DFT results

r2SCAN+D3(BJ) predicts that 1T-HfSe2 (space group P-3m1) (+3% uniaxial strain along [0001]) has a hole mass (harmonic mean over directions) of 0.275 m_e, an energy relative to the unstrained cell of 1.998 meV/atom and a uniaxial stress, positive in tension of 0.851 GPa. r2SCAN gives HfNb3O8 (space group R-3m) (on the lattice of HfZr3O8) a density of states within about 0.4 eV of the Fermi level of 0.953 states/eV per atom. PBEsol predicts that CuPt₄NiCo₄ (space group No. 8) (at p = 6 GPa) has a longest distance from Ni to its first shell of neighbours of 2.749 Å and a change in volume of -2.331 %. LDA gives BiAg₈Ca₂Sb (space group No. 115) (+6.75% shear deformation between [100] and [001]) a density of states within about 0.4 eV of the Fermi level of 0.340 states/eV per atom.